crystal & space group & system & functional & remark & result \\
\hline
L12 VCo$_{3}$ & - & - & BEEF-vdW & - & density of states within about 0.4 eV of the Fermi energy 1.085 states/eV per atom \\
Sc$_{6}$AlSn & P4/mmm & Sb atom occupying a Sn lattice site, 1 in every 4 substituted & r2SCAN+SOC & - & density of states within about 0.4 eV of the Fermi energy 1.448 states/eV per atom \\
Au$_{6}$Ag$_{2}$Ge & Cmmm & neutral Au-on-Ag antisite, supercell size: 27 atoms & optB88-vdW & doubtful: the cells may differ in a second way, such as a distortion that only some of them made, so their differences needn't come from the stated change & density of states within about 0.4 eV of the Fermi energy 0.302 states/eV per atom \\
Mg$_{4}$As$_{3}$ & I-43d & - & r2SCAN+rVV10 & - & density of states within about 0.4 eV of the Fermi energy 0.487 states/eV per atom \\
In$_{2}$CuMnS$_{4}$ & I-42m & - & r2SCAN+rVV10 & - & density of states within about 0.4 eV of the Fermi energy 0.343 states/eV per atom; spin polarization ratio near the Fermi energy -45.50 %; largest atomic spin magnetic moment 4.164 μB \\
Cr$_{2}$Ir$_{2}$C & C2/m & - & GGA-PBEsol & - & density of states within about 0.4 eV of the Fermi energy 0.790 states/eV per atom \\
ScIr2Co & C2/m & - & r2SCAN+rVV10 & - & density of states within about 0.4 eV of the Fermi energy 0.920 states/eV per atom; spin polarization ratio near the Fermi energy -7.99 %; largest atomic spin magnetic moment 1.986 μB \\
Hf4ZnC2Sb & P-6m2 & neutral Hf vacancy (site 1 of 2), 32-atom cell & SG4 & - & density of states within about 0.4 eV of the Fermi energy 0.482 states/eV per atom \\
Ti2Pd3 & C2/m & - & r2SCAN+D3(BJ)-ATM & - & density of states within about 0.4 eV of the Fermi energy 0.789 states/eV per atom \\
V$_{14}$MoIr & P4/mmm & neutral vanadium vacancy (site 3 of 5), supercell size: 32 atoms & GGA-PBEsol & - & density of states within about 0.4 eV of the Fermi energy 1.210 states/eV per atom \\
Zr5In & P-62m & - & r²SCAN & - & density of states within about 0.4 eV of the Fermi energy 0.907 states/eV per atom \\
Ti$_{2}$As & Pnma & - & optB88-vdW & - & density of states within about 0.4 eV of the Fermi energy 0.862 states/eV per atom \\